Calculated properties

crystal  symmetry  case  method  result
Al2SrSi2(11-20) slab  P-3m1  6.3 Å thick layer  PBEsol  mean distance to the nearest neighbour 2.609 Å; distance between the film's outermost nuclei 4.497 Å; shortest distance between two atoms 2.452 Å
SiGeO4(100) slab  P21  4.4 Å thick layer  PBE  mean distance to the nearest neighbour 1.670 Å; distance between the film's outermost nuclei 2.516 Å; shortest distance between two atoms 1.631 Å
CuInSeS  Cc  (010) surface, 4.0 Å film  r2SCAN  mean distance to the nearest neighbour 2.339 Å; distance between the film's outermost nuclei 2.422 Å; shortest distance between two atoms 2.197 Å
InN  F-43m  (110) surface, 14.1 Å film  PBEsol  mean distance to the nearest neighbour 2.130 Å; distance between the film's outermost nuclei 12.46 Å; shortest distance between two atoms 2.061 Å
zirconium silicon telluride(100) slab  P4/nmm  5.5 Å thick layer  PBEsol  mean distance to the nearest neighbour 2.727 Å; distance between the film's outermost nuclei 4.152 Å; shortest distance between two atoms 2.463 Å
MoTi(010) slab  Cmmm  11.6 Å thick layer  r2SCAN  mean distance to the nearest neighbour 2.667 Å; distance between the film's outermost nuclei 9.350 Å; shortest distance between two atoms 2.664 Å
Cd2SSe(100) slab  Pmn21  8.3 Å thick layer  LDA  mean distance to the nearest neighbour 2.479 Å; distance between the film's outermost nuclei 6.846 Å; shortest distance between two atoms 2.425 Å
HfSSe  P21/m  sheet, 2 layers  PBE+D3(BJ)  mean distance to the nearest neighbour 2.575 Å; height between the outermost atoms 9.228 Å; mean spacing of the layers 6.005 Å
GaAl2P2As(11-20) slab  P3m1  7.8 Å thick layer  r2SCAN  mean distance to the nearest neighbour 2.347 Å; distance between the film's outermost nuclei 6.535 Å; shortest distance between two atoms 2.312 Å
CuAl(001) slab  Pmmn  10.3 Å thick layer  PBE  mean distance to the nearest neighbour 2.586 Å; distance between the film's outermost nuclei 8.980 Å; shortest distance between two atoms 2.584 Å
barium monosilicide(100) slab  Cmcm  10.1 Å thick layer  PBE  mean distance to the nearest neighbour 2.895 Å; distance between the film's outermost nuclei 7.825 Å; shortest distance between two atoms 2.443 Å
rock-salt NbC  Fm-3m  (001) surface, 17.9 Å film  PBE  mean distance to the nearest neighbour 2.202 Å; distance between the film's outermost nuclei 15.81 Å; shortest distance between two atoms 2.094 Å
PdNi  R-3m  (10-10) surface, 3.9 Å film  PBE  mean distance to the nearest neighbour 2.491 Å; distance between the film's outermost nuclei 2.832 Å; shortest distance between two atoms 2.368 Å
zinc-blende indium antimonide(110) slab  -  7.0 Å thick layer  PBE  mean distance to the nearest neighbour 2.866 Å; distance between the film's outermost nuclei 5.234 Å; shortest distance between two atoms 2.853 Å
Si2CGe(100) slab  Pmn21  5.1 Å thick layer  PBEsol  mean distance to the nearest neighbour 1.997 Å; distance between the film's outermost nuclei 4.674 Å; shortest distance between two atoms 1.822 Å
ZrSrTe6  Amm2  2D form, 1 layer thick  PBE+D3(BJ)  mean distance to the nearest neighbour 3.070 Å; height between the outermost atoms 9.168 Å; lattice constant a 4.304 Å